{"compound": "HCO adsorbed on Rh(211) precovered with 1.7 hfac per nm²", "system": "1.78 nm² cell, hfac: hexafluoroacetylacetonate", "method": "rev-vdW-DF2", "remark": "the layer has a lower arrangement that the search missed; the search may have missed a lower arrangement of the layer", "shortest C-Rh distance (adsorbate C, surface Rh) [Å]": 1.92, "shortest O-Rh distance (adsorbate O, surface Rh) [Å]": 2.12, "C–H bond distance in the adsorbate [Å]": 1.11, "C–O bond distance in the adsorbate [Å]": 1.25}